{"compound": "Rh-Pt-Zn compound RhPt₂Zn", "space_group": "P4/mmm", "method": "r²SCAN", "field gradient Vzz (Rh) [×10²¹ V/m²]": -1.59, "field gradient's asymmetry (Rh)": 0.00, "field gradient Vzz (Zn) [×10²¹ V/m²]": 0.39, "field gradient's asymmetry (Zn)": 0.00, "quadrupole coupling size (Zn) [MHz]": 1.15, "highest NQR line (Zn) [MHz]": 0.345}
{"compound": "Ba-Mg-Au compound Ba₅Mg₄Au₄", "space_group": "I4/m", "method": "r²SCAN", "field gradient Vzz (Mg) [×10²¹ V/m²]": 0.80, "field gradient's asymmetry (Mg)": 0.66, "quadrupole coupling size (Mg) [MHz]": 3.87, "highest NQR line (Mg) [MHz]": 1.08}